First-principles data

compound  space group  system  method  remark  result
the 180° domain wall on (10-10) in wurtzite InN  -  the zigzag inversion boundary IDB*, at -2% biaxial strain across the polar axis  r2SCAN+rVV10  not checked against measurements; one structure has almost no gap; small changes of the gap are unreliable  theoretical VBM–CBM gap (of a single domain, on the supercell's k-mesh) 0.02 eV; theoretical VBM–CBM gap (with the walls, on the supercell's k-mesh) 0.06 eV; upward shift of the valence band top from its single-domain position 0.01 eV; E_c − E_c(single domain) 0.05 eV
self-trapped holes (a peroxide at charge +2) in amorphous Ga2O3  -  on atoms within a few Å of an O site at the top of the valence band, originally bonded to Ga at 1.78 Å, Ga at 1.78 Å, Fermi level at the conduction band minimum, against the perfect film  HSE  a learned potential made the glass; not checked against measurements, and a related check on crystals missed; a single hole may be bound too weakly; one site in one model  defect formation energy E^f[X^q] for q = +1 3.13 eV
clean Cu(100) + 3.9 Cl/nm²  -  recoil ejection of Cl from the surface, 3.758 eV Cl recoil perpendicular to and away from the surface, outermost site, 4 Cl–Cu surface bonds, cell area 1.01 nm², 0 K, one run  r2SCAN molecular dynamics  the fragment may still share charge with the slab where its flight was stopped  chlorine height increase Δh at 13.26 fs 0.58 Å; chlorine height increase Δh at 24.61 fs 1.03 Å; chlorine height increase Δh at 40.57 fs 1.56 Å; chlorine height increase Δh at 60.02 fs 2.09 Å; chlorine height increase Δh at 79.22 fs 2.53 Å
gas-phase reaction GeH2(C2H4) → GeH2 + C2H4  -  -  a collision-limit estimate on CCSD(T)//PBE0-D3(BJ)  not checked against measurements  upper-limit estimate of log10(k_∞ / s⁻¹) at T = 200 °C 9.2; upper-limit estimate of log10(k_∞ / s⁻¹) at T = 300 °C 10.5; upper-limit estimate of log10(k_∞ / s⁻¹) at T = 400 °C 11.4
amorphous SiO2 with 4.1 OH per nm²  -  C atom (in C5H13O2Si; bonded to 3 H and O; one of 2 alike) of the adsorbed product of the step O-H* + Si(nPr)(OMe)3 → O-Si(nPr)(OMe)2* + MeOH, coverage 0.69 per nm²  r2SCAN+rVV10  one small patch, and a learned potential made the glass; the surface is metastable, as it has a lower form; the product may have lower forms  interatomic distance between bonded C and H atoms 1.09 Å; interatomic distance between bonded C and O atoms 1.43 Å; vertical distance above the highest heavy atom of the adsorbate-free surface 2.1 Å
surface reaction MoOCl4_ad → MoOCl3_ad + Cl_ad on Si-terminated MoSi2(112) (tetragonal phase) in the presence of 19.4 coadsorbed Mo per nm²  -  simulation cell of 1.24 nm² in the surface plane  r2SCAN+rVV10//rev-vdW-DF2  the same calculation in rev-vdW-DF2 missed its lab check on clean surfaces' barriers; the saddle has no imaginary mode on a rigid slab; an earlier saddle may be higher  transition-state energy referenced to the vapor-phase reactant -8.45 eV
oxygen interstitial (O_i) in a-In-Ga-Zn-O with In:Ga:Zn = 1:1:4  -  at a site where it rests at charge 0 as a peroxide ion, with O bonded to Zn at 2.00 Å, In at 2.23 Å, and O bonded to Zn at 1.97 Å, Zn at 1.98 Å, Fermi level at the conduction band minimum, against ½O2  r²SCAN  a learned potential made the glass; not checked against measurements, and a related check on crystals missed; one site in one model  defect formation energy E^f[X^q] for q = 0 0.56 eV
monoclinic (P21/c) HfO2 with Sc on 6.25% of the cation sites and compensating vacancies on 1.56% of the O sites  -  clamped to the polar phase's (111) plane at +3% biaxial strain, in its own lowest orientation, one quasi-random Hf30Sc2O63 cell  r2SCAN+rVV10  -  average dynamical charge of Sc, Born (transverse) 3.89 e; average dynamical charge of Hf, Born (transverse) 5.12 e; average dynamical charge of O, Born (transverse) -2.56 e
RhAl(110)/w-GaN(0001)/RhAl(110) heterostructure under short-circuit boundary conditions  -  t_FE = 8 cation layers, RhAl (CsCl type) strained to match the FE, single domain, abrupt metal/FE interfaces  PBEsol on r2SCAN+rVV10 geometries  not checked against measurements; the electrode is strained by up to 7.4%  normal component of the electric field within the film (negative if directed against the polarisation) 3.7 MV/cm
the reaction cyclo[CCH(O)CH2CH2CHCH]* + O* → cyclo[CCH(O)CH2CHCHCH]* + OH* on Ru(10-11)  -  -  r2SCAN+rVV10//rev-vdW-DF2  the same calculation in rev-vdW-DF2 missed its lab check  activation energy E_a (reference: reactants adsorbed separately) 1.53 eV
8-cation-layer α-Al2O3(0001) slab (corundum, R-3c) in vacuum  -  Miller indices referred to a 4.8 × 4.8 × 13.0 Å cell, 1 H2O adsorbed per 20 Å² surface cell on each side  r2SCAN+rVV10  not checked against measurements  interlayer relaxation between cation layers 1 and 2 relative to the bulk (numbered from the surface, averaged over both faces) -7.7 %; interlayer relaxation between cation layers 2 and 3 relative to the bulk (numbered from the surface, averaged over both faces) 2.4 %; interlayer relaxation between cation layers 3 and 4 relative to the bulk (numbered from the surface, averaged over both faces) -0.2 %; interlayer relaxation between cation layers 4 and 5 relative to the bulk (numbered from the surface, averaged over both faces) -0.1 %
second intermediate in the aqueous cleavage of the Ge-Ge bond of GeH2(OH)-GeH3 (a cluster model of germanium) by HF  -  3 further explicit waters, etchant at 1 mol/L, associative path; at this point: with the bond broken and a new group on the center  B3LYP-D4/C-PCM  -  Ge-Ge bond distance (bond to the leaving group) 5.537 Å; new Ge–F bond length 1.792 Å; angle between the newly bound group and the leaving group at the reaction center 64 °
AA-stacked bilayer WSe2 (parallel, AbA AbA)  -  under +4% biaxial strain, stacking listed bottom to top, anions in uppercase  r2SCAN+rVV10  not checked against measurements  E − E(AbA BcB) 79.80 meV per unit cell; interlayer separation measured between the facing planes of atoms 3.892 Å
zincblende gallium phosphide  F-43m  substitutional Ru on the Ga site, spin-polarized, total moment 0 μB at charge state +1 and 1 μB at charge state 0  HSE  -  (+1/0) donor level above the valence band 0.83 eV; donor ionization energy (+1/0) 1.43 eV
dissociation of adsorbed SiHF2 into adsorbed SiF2 and H on the Ni/Si-terminated NiSi(111) surface  -  -  optB88-vdW//rev-vdW-DF2  not checked against measurements  energy change of the surface reaction, each species adsorbed on its own -0.47 eV
amorphous indium gallium zinc oxide with an atomic ratio of In:Ga:Zn = 2:2:1  -  O atom (bonded to 2 In and 1 Ga at 1.79 to 2.24 Å), pristine structure from quench run 3  LAK on r2SCAN geometries  such values missed their lab check; a learned potential made the glass  ¹⁷O QCC (C_Q) 4.74 MHz